crystal  space group  case  method  result  experiment
Zn7S4Se3  R3m  +1.6% biaxial strain in the (0001) plane  mBJ  hole mass (harmonic mean over directions) 0.591 m_e  -
bcc Co  -  -  LDA  magnetic moment 1.65 μB per atom  saturation moment per atom = 1.41 μB (bcc)
B1 KCl  -  pressurized to 4 GPa  r²SCAN  melting point 1334 K  KCl (sylvite, Fm-3m) at ambient pressure: melting point = 776 °C
CoPt3GeSi3  Pm  (010) biaxial strain, ε = +2%  PBE  longest distance from Ge to its first shell of neighbours 2.777 Å; strain normal to the (010) plane -2.294 %  -